DFT results

Th2CN [R-3m] | HSE06 | net magnetic moment μ 0.00 μ_B/atom
TiMnCo₂Sb₂ [No. 122] | r²SCAN | theoretical density 7.67 g/cc | formation energy ΔE_cp relative to the most competing phases 50 meV per atom | cohesive energy of the solid 4.12 eV/atom | total DOS at the Fermi energy 0.47 per eV per atom
K₃Na₉BiNb₃O₁₆ [No. 160] | r²SCAN | incompressibility 57 GPa
TiTaAl₂ [No. 139], (100) slab | GGA-PBEsol | work function 4.15 eV
SbTe₂ [No. 166] | r²SCAN+D4 | average volume per atom 32.5 Å3/atom
SrHf₁₅O₃₁ [No. 1] | HSE06 | calculated band gap 4.80 eV
Fe3GaB [C2/m] | r²SCAN | shear elastic modulus 78 GPa | Young's modulus 202 GPa
Mg3ZnTe4 [I-42m] | r²SCAN | shear elastic modulus 16 GPa | Young's modulus 41 GPa